Computed values

defect chalcopyrite cadmium gallium selenide (biaxial ε∥ = +4.5%, (001) plane) was studied in PET-OMAD-S (machine-learned potential), where its E_strain equals 11.80 meV per atom and its ⟨σ∥⟩ (tension positive) equals 1.563 GPa.
enargite Cu3AsS4 (biaxial ε∥ = +1%, (001) plane) was studied in DFT (PBE), where its E_strain equals 1.257 meV per atom and its ⟨σ∥⟩ (tension positive) equals 1.288 GPa.
Within PET-OMAD-S (machine-learned potential), V2TaTiC4 in #13 (+1.5% (100) biaxial strain, out-of-plane dimension fixed) is found to have an E_strain of 8.421 meV per atom and a ⟨σ∥⟩ (tension positive) of 9.225 GPa.
Within PET-OMat-S (machine-learned potential), Li2FeO3 in Cmc21 (+2% biaxial strain in the (100) plane, other dimensions held) is found to have an E_strain of 4.572 meV per atom and a ⟨σ∥⟩ (tension positive) of 3.112 GPa.
Within r²SCAN+D3(BJ)-ATM, SnSSe in #10 (uniaxial [001] strain of +3%, laterally clamped) is found to have an E_strain of 7.934 meV per atom and a uniaxial tensile stress (negative in compression) of 3.290 GPa.
strontium hafnate in #74 (biaxial ε∥ = +1.5%, (001) plane) was studied in WC, where its E_strain equals 5.674 meV per atom and its ⟨σ∥⟩ (tension positive) equals 4.369 GPa.
Within PET-OMAD-S (machine-learned potential), Ba2ZrS4 in I4/mmm (+1% biaxial strain in the (001) plane, other dimensions held) is found to have an E_strain of 2.409 meV per atom and a ⟨σ∥⟩ (tension positive) of 1.383 GPa.
Within r2SCAN meta-GGA, MgAu2Al in #194 (-3% axial strain in the [0001] direction) (remark: doubtful) is found to have an E_strain of 8.914 meV per atom.
Within PET-OMat-S (machine-learned potential), ordered AlP0.5As0.5 in #160 (-0.5% axial strain in the [1-100] direction) is found to have an E_strain of 0.203 meV per atom and a uniaxial tensile stress (negative in compression) of -0.578 GPa.
Within rSCAN, an atomically thin sheet of carbon (+1.5% in-plane biaxial strain) is found to have an E_strain of 15.21 meV per atom and an average in-plane stress σ2D (+ tensile, − compressive) of 6.086 N/m.
Within MACE-MPA-0 (machine-learned potential), ScNbSn4 in I422 (-0.75% biaxial strain in the (110) plane) is found to have an E_strain of 0.903 meV per atom and a ⟨σ∥⟩ (tension positive) of -0.824 GPa.
Mg3CdO4 in Pm-3m (-0.5% biaxial strain in the (111) plane) was studied in r2SCAN meta-GGA, where its E_strain equals 1.062 meV per atom and its ⟨σ∥⟩ (tension positive) equals -1.727 GPa.